Calculated properties

- ScZr$_{3}$ (Pmm2): rev-vdW-DF2 (remark: doubtful: the average over energy may be far from the value at the Fermi level itself, and can even change the other way) density of states within about 0.2 eV of the Fermi energy 0.940 states/eV per atom, mean Fermi velocity ⟨v$_{F}$⟩ 2.520 10⁵ m/s
- NbPt2 (Fd-3m): HSE06 Poisson's ratio ν$_{H}$ in the Hill approximation 0.307, v$_{L}$ (polycrystal) 5.098 km s⁻¹, transverse sound velocity v$_{t}$ of the polycrystalline aggregate 2.691 km s⁻¹, Debye temperature from elastic constants 353.2 K
- MgAgCu2 (I4/mmm): MACE-MPA-0 (machine-learned potential) formation enthalpy -0.05 eV per atom
- HfPdAgGa (F$\bar{4}$3m): PET-OMat-S (machine-learned potential) single-crystal elastic constant C11 133.6 GPa, single-crystal elastic constant C12 135.8 GPa, single-crystal elastic constant C44 50.64 GPa
- Ga3Al2N5 (I-4m2), at 6 GPa: PBEsol (remark: without LO-TO splitting) maximum zone-center phonon frequency (no LO-TO splitting) 803 cm⁻¹
- Ti$_{3}$TaIn$_{2}$ (P4/mmm), under 5 GPa: LDA (VWN) density of states within about 0.2 eV of the Fermi energy 0.712 states/eV per atom
- CaZn$_{3}$S$_{4}$ (Amm2): r2SCAN formation enthalpy -1.19 eV per atom
- WMoGa (I4mm): vdW-DF3-opt2 density of states within about 0.2 eV of the Fermi energy 0.830 states/eV per atom, mean Fermi velocity ⟨v$_{F}$⟩ 3.422 10⁵ m/s